Calculated properties

We ran r²SCAN on substitutional S on the O site (next to 2 Cu) in Ca2CuO3 (space group Immm) (site fraction 1/15) and found that its lattice parameter along the a axis is 3.353 Å, its b lattice parameter is 3.910 Å, its c lattice constant is 12.12 Å, its mean dopant–neighbour distance over the 2 closest atoms is 2.161 Å and its change in average atomic volume is 6.484 %.